We ran r2SCAN+rVV10 on the band of the In-O stretch of OH bonded to Ga and In (mixed with the bend of OH bonded to Ga and In; one mode per cell) at the reacting site before the step O-H* + O-AlCl2* → (O)2AlCl* + HCl (earlier: AlCl3 monomer binds at O-H and loses Cl as HCl) on amorphous InGaZnO4 with 6.9 OH per nm² (1.2 nm² cell) (remark: one small patch, and a learned potential made the glass; other bonds also changed, which the equation doesn't show; less sure, as it couples to atoms that were held) and found that its proportion of the band due to the named motion is 55 %.
When the Si-terminated ZrSi₂(021) surface with one Si atom at 5.3 Å depth replaced by Ti (axes c < a < b, Ti relaxes off the site) is calculated with RPBE on rescaled rev-vdW-DF2 geometries (remark: the same calculation in rev-vdW-DF2 missed its lab check on pure metals), the substitution energy E_sub (Ti on the Si site, elemental solid reference states) is 1.80 eV.
When a Ga atom (neighbours O at 1.85, 1.86, 1.88 and 1.88 Å; nearest metal Ga at 3.13 Å; 4.32 Å from the defect) at an O vacancy holding one H (charge 0; as H on metal; the missing O was bonded to 2 Ga and 2 Zn; nearest metals Zn at 1.9 Å, Ga at 2.0 Å, Zn at 2.4 Å, Ga at 2.4 Å and Zn at 3.4 Å) in amorphous ternary oxide containing gallium and zinc in a mole ratio of 2 to 1 is calculated with r2SCAN (remark: a learned potential made the glass; it may ionize in a larger cell; this form is never the stable one in HSE06), the integrated s spin density within the atom's PAW sphere is 0.008 electrons, the spin-up minus spin-down p occupancy of the atom's PAW sphere is 0.003 electrons and the spin-up minus spin-down d occupation in the atom's PAW sphere is 0.001 electrons.
We ran CCSD(T)//ωB97X-D3(BJ) on the bimolecular oxidative-addition reaction between MoCl₄(g) and H₂S(g) producing MoH(SH)Cl₄(g) (remark: the same calculation in ωB97M-V missed its lab check on transition metals' reaction enthalpies; a species has a lower, rearranged form; the bond is only partly broken in the product) and found that its molar reaction enthalpy Δ_rH at T = 298 K is 94.7 kJ/mol.
When a silicon–oxygen divacancy (Va_Si–Va_O) in zircon (ZrSiO₄) (charge -1, spin 1/2, about C1 symmetry, nucleus: O with 1 Si at 1.62 Å and 2 Zr at 2.27 to 2.28 Å, 2.23 Å from the atom with the most spin) is calculated with HSE06 (remark: this charge is never the stable one), the site-projected net spin of p character (PAW sphere) is 0.067 electrons.
When SiH3SiHSiH3 adsorbed on Si-terminated CoSi2(111) precovered with 2.7 Me-amd per nm² (1.49 nm² cell, Me-amd: N,N'-dimethylacetamidinate) is calculated with RPBE//rev-vdW-DF2 (remark: the same calculation in rev-vdW-DF2 missed its lab check on clean surfaces; a bond is so stretched that an adsorbate may be little more than its pieces; an adsorbed state may be short-lived; the layer has a lower arrangement that the search missed; the clean surface was searched harder than the layer; the clean surface's cell may differ in width), the ΔE_ads relative to the clean surface (positive = weaker adsorption) is 2.22 eV.
We ran rev-vdW-DF2 on an ordered monolayer of the phosphonic acid C18H39O3P (R-PO(OH)2 → RPO3H* + H*, R = octadecyl, H* on a surface anion) on clean alpha-Al₂O₃ (11̄02) (4.11 molecules per nm², 1 per cell) (remark: this kind of calculation missed its lab check; such tilts were far too large) and found that its chain tilt θ_t away from the perpendicular to the surface is 46 deg.
When the reaction GeH3CH3(g) → GeH2CH3* + H* (dissociative adsorption) at neighbouring atoms of two dimers in one row (bare Si and bare Si) on bare silicon (001) wafer surface, 2×1 reconstructed (2.36 nm² cell) is calculated with rev-vdW-DF2//r2SCAN+rVV10 (remark: r2SCAN+rVV10 missed its lab check on barriers), the surface reaction barrier from the adsorbed reactant, E_act is 0.45 eV.
We ran DD-PBE0 on HSE06 geometries on the phosphorus–boron complex (P_Si–B_Si) in zircon-type hafnium(IV) silicate (charge -1, spin 1/2, about C1 symmetry, nucleus: P with 4 O at 1.60 to 1.68 Å, part of the defect and with the most spin) (remark: this charge is never the stable one) and found that its net unpaired spin inside the atomic Voronoi polyhedron is 0.482 electrons.
When an intermediate of the gas-phase protolysis Ir(hfac)(CO)2 + N2H4 → Ir(NH2NH)(CO)2 + Hhfac (singlet, whose only reacting bonds are the old H-N and the new Ir-N; Hhfac: hexafluoroacetylacetone (enol), hfac: hexafluoroacetylacetonate) is calculated with r2SCAN-D4//ωB97X-D3(BJ) (remark: not checked against measurements), the ΔH(298 K) relative to separated reactants is 16.4 kJ/mol.
When Al diffusion along the coincidence interface of Mo(110) with Ta-terminated WC-type TaN(0001) (matched at 15:14 surface cells, rotated by 0.4°, TaN strained by 1.4% and -0.7%) is calculated with PBEsol (remark: the same calculation in r2SCAN missed its lab check; an idealized interface), the E_m(Al_Mo–V_Mo) along [1̄11] is 1.84 eV and the E_m(Al_Mo–V_Mo) along [11̄2] is 1.50 eV.
When the vacancy–zinc complex (Va_N–Zn_Ga) in α-gallium mononitride (charge +1, spin 1/2, about Cs symmetry, nucleus: N with 4 Ga at 1.90 to 1.98 Å, 1.9 Å from the atom with the most spin, mean of 2 alike) is calculated with DD-PBE0 on HSE06 geometries (remark: this charge is never the stable one), the ¹⁴N isotropic hyperfine coupling constant is 5.82 MHz, the ¹⁴N dipolar HFCC A_dip (A∥ = A_iso + 2A_dip) is 1.71 MHz, the ¹⁴N nuclear quadrupole coupling constant is 0.55 MHz and the net unpaired spin inside the atomic Voronoi polyhedron is 0.034 electrons.
When the etch step (*Si)2GeCl2 + HCl(g) → (*Si)GeCl3 + *SiH (HCl breaking the Ge-Si back bond; once the site has reacted with 1 HCl) on Cl-terminated Si₀.₅Ge₀.₅(100)-(2×1) with one Cl per dimer atom (at the Ge that starts bonded to Cl at 2.17, Cl at 2.19, Si at 2.41 and Si at 2.43 Å, whose 2.43 Å bond breaks, 1.22 nm² cell) is calculated with r2SCAN+rVV10 (remark: this method missed its lab check on barriers; includes the strain of a crowded layer; one random arrangement of the alloy), the E(TS) − E(adsorbed reactants) is 1.78 eV, the transition-state energy relative to the separated reactants is 1.57 eV, the ΔE‡_rev is 2.00 eV and the largest energy rise from any state to a later one on the reaction profile (overall barrier) is 1.78 eV.
When a suspended 1.86 nm diameter [21̄1̄0]-oriented nanowire of tungsten monocarbide (space group P6̄m2, no. 187) (76 atoms per repeat, as W38C38, 300 K, current along the wire) is calculated with r2SCAN (remark: not checked against measurements; magnetic here, unlike the bulk, perhaps spuriously), the ballistic conductance G_b is 16.8 G₀, the ballistic Landauer conductance per cross-sectional area G/A is 0.478 ×10¹⁵ S/m², the conductance per unit cross section relative to bulk in the ballistic limit is 1.81, the (σ/τ)/(σ/τ)_bulk at equal constant τ is 1.39 and the relative contribution of the majority spin channel to the total ballistic conductance is 52 %.
We ran HSE06 on r2SCAN geometries on an O atom (bonded to 3 In and 1 Zn; 3.87 Å from the defect) at interstitial H (charge +1; as a hydroxyl; nearest metals In at 2.6 Å, In at 2.6 Å, In at 2.6 Å, Ga at 2.7 Å and In at 2.8 Å) in amorphous In-Ga-Zn oxide (In:Ga:Zn = 3:1:1) (remark: such values missed their lab check; a learned potential made the glass; includes a lasting rearrangement of the glass) and found that its ¹⁷O C_Q is 3.09 MHz.
When the reaction Mg-O + NH3 → Mg-NH2 + H-O of one molecule with one Mg-O bond in CaMgSi₂O₆ (amorphous) (at one 1.97 Å bond picked for a low product, with the attacked Mg bonded to 4 O, and the leaving O to 1 Si and 2 Mg at angles of 112° and 125° to the bond) is calculated with r2SCAN+rVV10 (remark: barely checked against measurements; a learned potential made the glass; other bonds change too; probably about 0.2 eV too low, to judge by coupled cluster on molecules; the search is unsure in glasses with a metal; the attacked bond doesn't fully break), the saddle-point energy (isolated molecule + pristine glass taken as zero) is 1.00 eV.
When the etch step *PH + HCl(g) → Cl (on 1 In) + *PH-H (HCl splitting its H-Cl bond; once the site has reacted with 1 HCl) on bare InP(110) (1.47 nm² cell) is calculated with r2SCAN+rVV10, the zero-point contribution to the activation barrier measured from the adsorbed reactant is -0.04 eV, the ΔZPE (separated reactants → TS) is -0.05 eV, the ZPE correction to the reactant adsorption energy is 0 eV and the zero-point energy difference, product minus isolated reactants is 0.05 eV.
We ran r2SCAN on Ta on Hf's site next to interstitial H in monoclinic HfO2 (space group P21/c) (net spin 0 μB at charge 0 and 1 μB at charge -1) (remark: such values missed their lab check) and found that its relaxation energy in charge state 0, from the equilibrium geometry of charge state -1 is 0.81 eV, its Huang–Rhys factor S for relaxation in charge state 0 from the geometry of charge state -1 is 17, its accepting-mode phonon energy ħΩ for charge state 0, along the 0/-1 configuration coordinate is 39 meV and its accepting-mode phonon energy ħΩ for charge state -1, along the 0/-1 configuration coordinate is 37 meV.
When an O atom (bonded to 2 In, 1 Ga and 1 Zn; 3.36 Å from the defect) at interstitial H (charge +1; as a hydroxyl; nearest metals Ga at 2.4 Å, Zn at 2.4 Å, Ga at 2.9 Å, Zn at 3.0 Å and In at 3.3 Å) in In-Ga-Zn oxide (amorphous, 2:1:2 metal atomic ratio) is calculated with HSE06 on r2SCAN geometries (remark: such values missed their lab check; a learned potential made the glass), the ¹⁷O C_Q is -2.57 MHz.
We ran PBEsol on r2SCAN geometries on an extra cobalt atom in H-free silicon oxycarbide glass containing 9% C (charge -1, Fermi level at mid-gap, mean over cells' lowest sites) (remark: not checked against measurements; the glass is a bond-switching model) and found that its solution energy relative to bulk Co is 4.11 eV and its incorporation energy relative to an isolated Co atom is -1.71 eV.
We ran HSE06 (partly with r2SCAN force constants) + T-matrix and Boltzmann transport on chromium on the carbon site (Cr_C) in β-carborundum (charge +2, 2 unpaired electrons, Cr relaxed off the site, like an interstitial beside a vacancy, no free-carrier scattering, 1e20 defects/cm³) (remark: the same calculation in r2SCAN missed its lab check on dopants that give free carriers; the defect's scattering is probably a little low; leaves out scattering by the defect's spin or reorientation; from a small supercell, whose images affect the defect strongly; the force constants are rough) and found that its avg. phonon-defect scattering rate (ΔIFC only, f = 2 THz) is 1.0 ns⁻¹, its avg. phonon-defect scattering rate (ΔIFC only, f = 3 THz) is 9.5 ns⁻¹, its avg. phonon-defect scattering rate (ΔIFC only, f = 4 THz) is 140 ns⁻¹, its avg. phonon-defect scattering rate (ΔIFC only, f = 6 THz) is 190 ns⁻¹, its avg. phonon-defect scattering rate (ΔIFC only, f = 8 THz) is 210 ns⁻¹ and its avg. phonon-defect scattering rate (ΔIFC only, f = 12 THz) is 170 ns⁻¹.
We ran r2SCAN on Cl at a vacancy trap on the Si sublattice of titanium disilicide (space group Cmcm, no. 63) (the lowest of the inequivalent Si sites, Cl next to 4 Ti and 8 Si) (remark: not checked against measurements; includes the vacancy's move to another kind of site) and found that its binding energy of interstitial chlorine to the vacancy excluding ZPE (positive for attraction) is 4.42 eV and its E_b of interstitial Cl to the vacancy (with ZPE, E_b > 0 for attraction) is 4.46 eV.
When the reaction Al(C2H5)2(EtCp)* → Al(C2H5)(EtCp)* + C2H5* on Al/Ru-terminated RuAl(110) is calculated with harmonic transition-state theory on optB88-vdW//rev-vdW-DF2 (remark: the same calculation in rev-vdW-DF2 missed its lab check on barriers; an adsorbate's ring lies on the surface, and has nearly left its metal), the decadic logarithm of the forward rate coefficient in s⁻¹ at 200 °C is 12.2, the decadic logarithm of the forward rate coefficient in s⁻¹ at 300 °C is 12.5, the decadic logarithm of the forward rate coefficient in s⁻¹ at 400 °C is 12.7 and the log10 of the reverse rate constant in s⁻¹ at 300 °C, per site at unit coverages is 10.7.
We ran r2SCAN on interstitial Sn in TaB2 (space group P6/mmm) (remark: not checked against measurements; the ideal crystal is unstable in this method; it pushes an atom of B off its site) and found that its solution energy of Sn relative to bulk Sn is 13.52 eV.